| Crystal | Space group | Case | Theory | Remark | Result |
|---|---|---|---|---|---|
| zincblende CSi | - | (V_{Si} + P_{Si}) complex, 3C polytype, charge -1, spin 1, about Cs symmetry, nucleus: C with 3 Si at 1.82 to 1.83 Å, with the most spin, mean of 2 alike | r2SCAN on HSE06 geometries | in a test radical the isotropic part was over 25% off the all-electron value | ¹³C Fermi contact term a 82.7 MHz; axial component b of the carbon-13 hyperfine tensor (A∥ = a + 2b) 24.5 MHz |
| reaction Si₂H₆* → SiH₃SiH₂* + H* on Si-terminated PtSi(011) (axes b < a < c) precovered with 15.8 Si per nm² | - | periodic surface cell of 1.58 square nanometres | harmonic transition-state theory on RPBE//rev-vdW-DF2 | the search may have missed a lower arrangement of the layer; the reactant is unbound in this method, so this means little | log10 of the forward rate constant in s⁻¹ at 200 °C 4.8; log10 of the forward rate constant in s⁻¹ at 300 °C 5.9; log10 of the forward rate constant in s⁻¹ at 400 °C 6.7 |
| monoclinic Ga₂O₃ | - | As_{Ga} center, charge +1, spin 1/2, on the Ga site with 4 O at a mean 1.84 Å, about Cs symmetry, nucleus: Ga with 6 O at 1.92 to 2.11 Å, 3.54 Å from the atom with the most spin, mean of 2 alike | r2SCAN on HSE06 geometries | this charge is never the stable one | CQ(⁶⁹Ga) 17.9 MHz; Voronoi spin population of the atom 0.006 electrons |
| MgZnO₂(Pmc21):Ce_Zn 12.5%, 2.6×10²¹ cm⁻³ | - | atomically ordered alloy, neutral dopants on a regular lattice, r2SCAN cell of the dopant-free crystal, SOC off | r²SCAN | not checked against measurements; dopant states pin the Fermi level, so the carrier count is an estimate | shift of the valence band maximum on doping, referenced to the host atomic cores -0.130 eV; unfolded weight at the valence band edge Ev 85 %; fraction of the valence band edge state on cerium 0.3 %; exchange splitting of the valence band maximum (minority minus majority spin) 0.003 eV; EC(doped) − EC(undoped) with the host cores aligned 0.088 eV; fraction of spectral weight preserved at the conduction band edge 81 % |
| bare Si₀.₅Ge₀.₅(100) slab with surface dimers buckled in a p(2 × 2) pattern | - | N atom (in C6H18N3Sn; bonded to 2 C and Sn, and to Si of the surface) of reacted Sn(NMe2)4 (split into C6H18N3Sn (on Ge and Si) and C2H6N (on Si)), adsorbed at a surface density of 0.82 × 10¹⁴ per cm² | r2SCAN+rVV10 | one random arrangement of the alloy; other products may be lower | nitrogen–carbon bond length 1.48 Å; nitrogen–tin bond length 2.36 Å; N–Si(surf) bond length 1.88 Å; height relative to the topmost heavy atom of the surface before adsorption 1.2 Å |
| interstitial H near the interface of amorphous La2O3 on amorphous SiO2 | - | 3.5 Å into the amorphous SiO2 from interface 2, bonded to 1 O at charge +1, bonded to 1 Si at charge -1 | HSE06 | one site in one model; one charge is only metastable; not converged with the cell's size; its depth differs with its charge; this method missed its lab check | (+1/0) charge transition level above the VBM of amorphous La₂O₃ 5.28 eV; conduction band minimum of amorphous La₂O₃ minus the (+1/0) charge transition level -0.56 eV; (+1/0) charge transition level above the VBM of amorphous SiO₂ 7.48 eV; conduction band minimum of amorphous SiO₂ minus the (+1/0) charge transition level -0.01 eV |
| gas-phase dissociative electron attachment e⁻ + AsH(NEt2)2 → As(NEt2)2 + H⁻ | - | - | ωB97M-V//ωB97X-D3(BJ) | not checked against measurements | thermochemical onset at 0 K 2.06 eV |
| a-In-Ga-O (cation ratio In:Ga = 1:5) | - | O atom (of those within 4 Å) whose 1s level changes most at interstitial H (charge -1) | LAK ΔSCF on r2SCAN geometries | not checked against measurements; a learned potential made the glass; without the cell's charged background, about 0.2 eV higher per unit of positive charge; some sites include a lasting rearrangement of the glass; most sites probably have a lower form | mean O 1s core-level binding-energy shift over 32 sites (relative to the O mean in the defect-free film) -0.31 eV; XPS binding-energy shift of O 1s from the oxygen average in the defect-free film (lowest value among 32 sites) -1.23 eV; O 1s binding energy minus its mean over O atoms in the defect-free film, highest of 32 sites 0.55 eV; mean shift in O 1s core-electron binding energy (ΔCEBE) across the 14 sites whose first coordination shell is 3 Ga, measured from the O average in the defect-free film -0.16 eV; ΔEB(O 1s) averaged over the 3 sites with a first coordination shell of 2 In and 1 Ga, measured from the mean O value in the film without defects -0.54 eV; ΔEB(O 1s) averaged over the 8 sites with a first coordination shell of 1 In and 2 Ga, measured from the mean O value in the film without defects -0.43 eV |
| transition state 1 of the Si(OH)₃-NHSiH₃ + OH⁻ reaction in water (Si-N cleavage, silicon nitride cluster model) | - | 1 further explicit water, etchant at 1 mol/L, associative path; at this point: Si-O forms and H transfer | B3LYP-D4/C-PCM | - | r(Si–N_leaving) 1.725 Å; imaginary-mode frequency νi (magnitude) 198 cm-1; forming Si–O bond distance 2.408 Å; ∠(incoming group···central atom–leaving group) 84 deg |
| reaction Ru(CH3)Cp(CO)2* → Ru(CH2)Cp(CO)2* + H* on Ru(0001) precovered with 10.1 O per nm² | - | periodic surface cell of 1.59 square nanometres | RPBE//rev-vdW-DF2 | the reactant is unbound in this method, so this means little | ETS − EIS, with the adsorbed reactant as initial state 0.44 eV |
| nickel impurity at the asymmetric Σ9 CSL boundary on (111)/(1̄1̄5), tilted about [11̄0], in fcc Cu | - | solute on the most highly compressed Cu site, 1.00 nm² of boundary per solute atom | r²SCAN | this method missed its lab check | E_seg relative to a substitutional site in bulk Cu (negative if bound) 0.00 eV |
| Zr substituting for Ni at the Σ5 (210)[001] symmetric tilt grain boundary in CsCl-type NiAl | - | one Zr atom per 0.37 nm² of boundary, pulled along its normal at 0 K with the lateral lattice held, 88-site bicrystal 5.7 Å across at its narrowest with boundaries 14 Å apart, strain counted from the clean bicrystal's length | r²SCAN | a rearranged structure's, as it gave way in part first, so it may depend much on the loading steps | distance between the Al-Ni neighbours that the load stretches most (at the highest stress) 4.71 Å; radius of the largest void at peak stress, measured to the nearest nucleus 2.9 Å; maximum lateral displacement between neighbouring atoms at peak stress 2.2 Å |
| a-MgAl₂O₄ | - | one N2 molecule, at one cell's bottleneck, in a ring of 3 Al, 2 Mg and 5 O atoms, centred 1.63 Å from the nearest atom of the undisturbed glass, closest contact N to O 2.28 Å | rev-vdW-DF2 on r2SCAN+rVV10 geometries | not checked against measurements; a learned potential made the glass; bonds of the glass change; a lower path may be missing | bottleneck energy of the easiest permeation path through the glass, relative to the permeant in vacuum 4.99 eV |
| gaseous TiCl3(hfac) | - | name: trichloro(hexafluoroacetylacetonato)titanium | binary-encounter-Bethe (BEB) theory on G0W0 levels//ωB97X-D3(BJ) | not checked against measurements | Maxwell-averaged electron ionisation rate coefficient ⟨σv⟩ at Te = 2 eV 3.5e-16 m³/s; Maxwell-averaged electron ionisation rate coefficient ⟨σv⟩ at Te = 3 eV 3.6e-15 m³/s; Maxwell-averaged electron ionisation rate coefficient ⟨σv⟩ at Te = 5 eV 2.8e-14 m³/s; Maxwell-averaged electron ionisation rate coefficient ⟨σv⟩ at Te = 10 eV 1.7e-13 m³/s |
| a-Ga-Zn-O (cation ratio Ga:Zn = 2:1) | - | Zn atom (bonded to 5 O and 1 H; to 5 O without the defect; 1.82 Å from the defect) at interstitial H (charge -1; as H on metal; nearest metals Ga at 1.6 Å, Zn at 1.8 Å, Ga at 2.9 Å, Ga at 3.2 Å and Zn at 3.2 Å) | LAK on r2SCAN geometries | such values missed their lab check; a learned potential made the glass; usually not the lowest form at this charge | nuclear quadrupole coupling constant C_Q of ⁶⁷Zn -22.1 MHz |
| wurtzite AlN | - | Niᵢ center, net charge +1, 1 unpaired e⁻, 1E20 defects/cc, free-carrier scattering omitted | HSE06 (partly with r2SCAN force constants) + T-matrix and Boltzmann transport | the same calculation in r2SCAN missed its lab check on dopants that give free carriers; the defect's scattering is probably a little low; leaves out scattering by the defect's spin or reorientation | 300 K lattice thermal conductivity k⊥c 115 W m⁻¹ K⁻¹; lattice thermal conductivity along the c axis at 300 K 117 W m⁻¹ K⁻¹ |
| GaP | No. 186 | cleavage along the (101̄0) plane, wurtzite phase, interplanar distance 2.22 Å at the cut, each surface terminated by Ga and P | r²SCAN | on a k-mesh that may miss the band edges | calculated bandgap at a rigid opening displacement of 1.05 Å 0.91 eV; calculated bandgap at a rigid opening displacement of 1.4 Å 0.78 eV; calculated bandgap at a rigid opening displacement of 1.9 Å 0.65 eV; calculated bandgap at a rigid opening displacement of 2.6 Å 0.56 eV; calculated bandgap at a rigid opening displacement of 3.6 Å 0.53 eV |
| SiO₂/strained-Si₀.₇₅Ge₀.₂₅(110) (in-plane lattice constant of Si) | - | Si atom (bonded to 1 F at 1.61 Å, 2 Si at 2.34 to 2.35 Å and 1 Ge at 2.35 Å; bonded to the added F; 0.9 Å into the Si0.75Ge0.25 from the interface) at a Si dangling bond (backed by two Si and one Ge) with added F (charge 0; 0.3 Å into the Si0.75Ge0.25 from the interface) in a stack | HSE06 | one small model of the interface | ground-state intrinsic atomic orbital charge q_IAO of Si 0.53 e |
| the reaction BH3* → BH2* + H* on Mo(110) precovered with 2.3 (Cp) per nm² | - | 1.75 nm² cell | optB88-vdW//rev-vdW-DF2 | not checked against measurements | ΔE of reaction with adsorbates at infinite separation -0.02 eV |
| α-Ga₂O₃ (R-3c) doped with W on 3.12% of the Ga sites (1.3×10²¹ cm⁻³) | - | periodic array of neutral dopants, at the undoped r2SCAN lattice, site symmetry 3 | r²SCAN | not checked against measurements | average W nearest-neighbor distance 2.086 Å; length of the shortest bond to tungsten 2.061 Å; d_max(W–NN) 2.110 Å; off-site displacement of the tungsten atom 0.05 Å; magnetic moment per dopant atom 2.93 Bohr magnetons; average bond length of the replaced host atom before doping 1.999 Å |
| α-cristobalite SiO2(101) with 4.9 single silanols per nm² | - | band of the twist of CH2 bonded to two C (mixed with the wag of CH2 bonded to two C; the higher in wavenumber of 2 such; one mode per cell) at the reacting site after the step Ru(chd)(CO)3 → Ru(chd)(CO)2* + CO (chd = 1,3-cyclohexadiene), 1.6 nm² cell | r2SCAN+rVV10 | not checked against measurements; the product may have lower forms | infrared band strength per cell for out-of-plane polarisation 0.0 km/mol |
| CMo₂ | No. 60 | Fᵢ center, HF and H₂ partial pressures of 1 bar each, compound formation neglected | PBEsol on rescaled r2SCAN geometries | not checked against measurements | log10 of the fluorine solubility (atoms per host atom) at 100 °C -53.3; log10 of the fluorine solubility (atoms per host atom) at 400 °C -31.6; log10 of the fluorine solubility (atoms per host atom) at 800 °C -21.4 |
| NZr | No. 225 | Osᵢ migration | r²SCAN | - | net atomic charge of Os from Bader analysis, lowest-energy state -1.45 e; m_Os, lowest-energy state 0 Bohr magnetons; ground-state relaxation volume 27.4 Å^3; nearest osmium-nitrogen separation in the lowest-energy state 1.96 Å; nearest osmium-zirconium separation in the lowest-energy state 2.40 Å |
| isolated Ta adatom on strained Rh(111) (in-plane εxx = εyy = −3%) | - | - | transition-state theory on RPBE with PBEsol's prefactor | not checked against measurements | rate constant k_hop(25 °C) per path, easiest direction 9.7e+06 s⁻¹; rate constant k_hop(100 °C) per path, easiest direction 1.2e+08 s⁻¹; rate constant k_hop(250 °C) per path, easiest direction 2e+09 s⁻¹; rate constant k_hop(400 °C) per path, easiest direction 9.8e+09 s⁻¹ |